r2SCAN meta-GGA run on Sr3Zn7Al2 [R-3m] finished: real permittivity ε′ at 633 nm = -13, imaginary permittivity ε″ at 633 nm = 17
r2SCAN+rVV10 run on RbBaPuCl6 [P-31c, trigonal] finished: magnetic moment on the plutonium atom = 4.71 μB